At the r2SCAN+rVV10 level, bis(cyclopentadienyl)dihydridomolybdenum adsorbed on a full inhibitor layer of aniline (bound by aniline → C6H6N* + ½ H2; 2.7 per nm²), less one molecule per cell, on clean W(110) (surface cell area 1.48 nm²) shows a shortest distance from the molecule's H to the surface's W of 1.87 Å, a shortest distance from the molecule's Mo to the surface's W of 2.59 Å, a height of the precursor's Mo above the undisturbed layer's top heavy atom of -0.1 Å and a net Bader charge of the adsorbed molecule of -0.95 e.

According to transition-state theory on optB88-vdW//r2SCAN+rVV10, the reaction O-H* + MoO2(acac)2 → O-MoO2(acac)* + Hacac (MoO2(acac)2 = bis(acetylacetonato)dioxomolybdenum) on Cu2O(100) with 5.6 bridging OH per nm² (a model of copper's native oxide) (1.43 nm² cell, gas at 10 Pa) (remark: r2SCAN+rVV10 missed its lab check on sticking probabilities; a lower path may exist; a structure isn't fully relaxed; crowded by its periodic images; the saddle covers only part of the step) has a log10 of the reverse rate constant in s⁻¹ (250 °C) of 10.0.

According to transition-state theory on rev-vdW-DF2//r2SCAN+rVV10, the reaction O-H* + Ru(EtCp)2 → O-Ru(EtCp)* + EtCpH (Ru(EtCp)2 = bis(ethylcyclopentadienyl)ruthenium) at a full inhibitor layer of benzoic acid (bound by PhCOOH + OH* → C7H5O2* + H2O; 3.4 per nm²), less one molecule per cell, on non-crystalline SiO2 with 4.1 surface OH groups per square nanometer (1.45 nm² supercell, gas pressure 10 Pa) (remark: not checked against measurements; one patch of a glass that a learned potential made; the slab has a lower form; with estimated vibrations) has a log10 of the net rate per site in s⁻¹, ignoring competing reactions (150 °C) of -35.6, a log10 of the net rate per site in s⁻¹, ignoring competing reactions (250 °C) of -29.4 and a log10 of the net rate per site in s⁻¹, ignoring competing reactions (350 °C) of -25.2.

At the transition-state theory on r2SCAN+rVV10 level, the reaction C11H19O2* + H2O → Hthd + OH* at a full inhibitor layer of 2,2,6,6-tetramethyl-3,5-heptanedione (enol) (bound by Hthd + NH2* → C11H19O2* + NH3; 1.7 per nm²) on a-Si3N4 with 4.3 NH2/nm² and 4.3 NH/nm² (1.16 nm² supercell, gas pressure 10 Pa) (remark: this method missed its lab check on layers' densities and losses; crowded by its periodic images; its edge-sharing tetrahedra may be unusually reactive; one patch of a glass that a learned potential made; the slab has a lower form) shows a log10 of the net rate per site in s⁻¹, ignoring competing reactions (150 °C) of -6.5, a log10 of the net rate per site in s⁻¹, ignoring competing reactions (250 °C) of -5.4, a log10 of the net rate per site in s⁻¹, ignoring competing reactions (350 °C) of -4.7 and a log10 of the net rate per site in s⁻¹, ignoring competing reactions (450 °C) of -4.1.